When tellurium incorporated on the arsenic sublattice (TeAs) (next to 4 Al) in GaAl5N3As3 (space group P3m1, No. 156) (substitution level 1/12) is calculated with PBEsol, the density of states within about 0.4 eV of the Fermi level is 0.116 states/eV per atom.
We ran PBEsol on HfZrCo2Ni2Si4 (space group C2/m) and found that its density of states within about 0.4 eV of the Fermi level is 0.653 states/eV per atom.
We ran PBEsol on a neutral vacancy on the tungsten sublattice (VW) in TaWN2 (space group P3m1, No. 156) (-1.2% biaxial strain in the (0001) plane, 36-atom supercell) and found that its density of states within about 0.4 eV of the Fermi level is 0.224 states/eV per atom.
When neutral carbon on the silicon site (CSi) in Si2GeC (space group P-4m2, No. 115) (32 atoms per supercell) is calculated with LDA, the density of states within about 0.4 eV of the Fermi level is 0.172 states/eV per atom.
When TiNiSi4 (space group R-3m, No. 166) is calculated with PBE, the density of states within about 0.4 eV of the Fermi level is 0.363 states/eV per atom.
We ran PBEsol on aluminum incorporated on the silicon sublattice (AlSi) (12-fold site) in TiSi2 (space group C2/c, No. 15) (substitution level 1/20) and found that its density of states within about 0.4 eV of the Fermi level is 0.274 states/eV per atom.
When iodine incorporated on the tellurium sublattice (ITe) (site 2 of 2) in Zr2SSe2Te (space group P3m1, No. 156) (substitution level 1/8) is calculated with r2SCAN+D3(BJ), the density of states within about 0.4 eV of the Fermi level is 0.317 states/eV per atom.
We ran r2SCAN on a neutral vacancy on the silicon sublattice (VSi) (site 2 of 4) in CoPt2NiSi4 (space group Pm, No. 6) (32 atoms per supercell) and found that its density of states within about 0.4 eV of the Fermi level is 0.301 states/eV per atom.